Simulation summary

Calculations on K3FeO2 in P4_12_12 with r2SCAN meta-GGA yield a vibrational free energy (50 K) of 35 meV/atom, a vibrational free energy (100 K) of 30 meV/atom, a vibrational free energy (200 K) of 8 meV/atom, a vibrational free energy (298 K) of -24 meV/atom, a vibrational free energy (600 K) of -164 meV/atom and a vibrational free energy (1000 K) of -408 meV/atom. With r2SCAN+U, we obtain for Mn2(SO4)(OH)2 in C2/c a vibrational free energy (50 K) of 123 meV/atom, a vibrational free energy (100 K) of 121 meV/atom, a vibrational free energy (200 K) of 113 meV/atom, a vibrational free energy (298 K) of 99 meV/atom, a vibrational free energy (600 K) of 25 meV/atom and a vibrational free energy (1000 K) of -121 meV/atom. Calculations on TiRuP in P-62m with r2SCAN meta-GGA yield a vibrational free energy (50 K) of 43 meV/atom, a vibrational free energy (100 K) of 41 meV/atom, a vibrational free energy (200 K) of 28 meV/atom, a vibrational free energy (298 K) of 5 meV/atom, a vibrational free energy (600 K) of -105 meV/atom and a vibrational free energy (1000 K) of -310 meV/atom. With r2SCAN meta-GGA, we obtain for Na3AlH6 in P2_1/c a vibrational free energy (50 K) of 121 meV/atom, a vibrational free energy (100 K) of 120 meV/atom, a vibrational free energy (200 K) of 112 meV/atom, a vibrational free energy (298 K) of 99 meV/atom, a vibrational free energy (600 K) of 33 meV/atom and a vibrational free energy (1000 K) of -101 meV/atom.